Simulation summary

## FeAgAs (001) (P4/nmm), t_film = 18.3 Å
DFT-PBE results
remark: doubtful
average nearest-neighbor distance: 2.474 Å
vertical distance between the film's topmost and bottommost nuclei: 16.17 Å
separation of the closest pair of atoms: 2.359 Å

## AlZnPdSc (F4̄3m)
DFT (LDA) results
remark: doubtful: it includes the strain energy of another functional's geometry
formation energy from the elements: -0.69 eV per atom

## SnSi5C6 (P3m1), neutral Sn-on-Si antisite (site 4 of 5), 48-atom cell, from the pure elements
DFT (r2SCAN) results
remark: doubtful: it includes the strain energy of another functional's geometry
E_f: 2.48 eV

## PtNi₃Y₄Sb₄ (P4̄3m)
SevenNet-l3i5 (machine-learned potential) results
transverse wave speed cT in a polycrystalline solid: 2.134 km/s
Debye temperature derived from elastic moduli: 254.2 K

## Heusler SnAg₂Li (Fm3̄m), In atom occupying a Sn lattice site, 1-in-8 replacement
DFT (r2SCAN) results
DOS near EF (about ±0.4 eV): 0.234 states/eV per atom

## ZnCdO₂ (R3m), P atom occupying an O lattice site (next to 3 Cd and 1 Zn), 1-in-14 replacement
MACE-MPA-0 (machine-learned potential) results
ΔE_sub: 3.95 eV

## Cs₂TiCl₆ (cesium titanium(IV) chloride) (Fm3̄m), (111) surface, t_film = 11.8 Å
hybrid DFT (HSE06) results
calculated Eg (direct): 3.734 eV

## SnZrSe₄ (C2/m), two-dimensional structure, 4 monolayers
DFT (LDA) results
DOS near EF (about ±0.2 eV): 0.289 states/eV per atom

## Ga₂TeSe (P6₃mc), two-dimensional structure, 2 monolayers
r2SCAN+D3(BJ) results
orientationally averaged effective hole mass (harmonic average): 0.206 m0

## MnP-type nickel monosilicide
PET-OMat-S (machine-learned potential) results
formation energy from the elements: -0.48 eV per atom
observed: formation enthalpy -85.9 kJ/mol, or -0.445 eV/atom

## Au3Cu (Pm-3m), (111) surface, 9.2 Å film
RPBE results
DOS near EF (about ±0.2 eV): 0.236 states/eV per atom

## MoSTe (P3̄m1), Br atom occupying a S lattice site, 1-in-8 replacement
DFT (LDA) results
remark: doubtful
cell spin magnetic moment: 0.023 μB
largest single-site spin moment (m_max): 0.006 μB

## BiSb₃Te₆ (Pm)
PET-MAD-S 1.6+D3(BJ) (machine-learned potential) results
formation energy from the elements: -0.19 eV per atom

## Ga₂SeS (P3m1), two-dimensional structure, 2 monolayers
PBE+D3(BJ) results
cleaving energy: 0.32 J m⁻²

## Al₂InP₃ (Imm2)
PBE+D3 results
calculated band-gap energy: 1.55 eV

## NbTaScLaO₈ (I4̄)
rSCAN results
remark: doubtful: the cell and its end members may not have kept one structure
LaScTa₂O₈–LaScNb₂O₈ mixing energy (I4̄ endmembers as reference): -1.223 meV atom⁻¹